- AlSb, neutral aluminum self-interstitial, 32-atom cell: mBJ calculated widest DOS gap near the Fermi level E<sub>F</sub> 1.100 eV, calculated energy gap between occupied and unoccupied states 0.000 eV; vs experiment: undoped AlSb (zincblende, F-43m): band gap 1.62 eV